According to rev-vdW-DF2, Mo/N-terminated β-Mo2N(001) with adsorbed MoO2(HCl)(NH) (remark: some starts fell apart, so it may be short-lived) has a r(N–H) within the adsorbate of 1.02 angstrom and a longest Mo-O bond length in the adsorbate of 1.87 angstrom.
According to rev-vdW-DF2, Hf(NH2)I4* on Hf/N-terminated HfN(100) (remark: the program warned about an electronic state) has a r(N–H) within the adsorbate of 1.03 angstrom.